r²SCAN ΔSCF predicts that a Zn atom (neighbours O at 1.93, 1.95 and 1.98 Å; H at 1.87 Å; nearest metal Zn at 2.91 Å; 1.87 Å from the defect) at interstitial H (charge -1; as H on metal; nearest metals Zn at 1.9 Å, In at 1.9 Å, Zn at 1.9 Å, Zn at 3.2 Å and Zn at 3.2 Å) in a-InZnO (In:Zn = 1:2) (remark: not checked against measurements; a learned potential made the glass; usually not the lowest form at this charge; includes a lasting rearrangement of the glass; without the cell's charged background, about 0.2 eV higher per unit of positive charge) has a core-electron binding energy shift ΔCEBE of Zn 2p from the Zn mean in the defect-free film of 0.24 eV.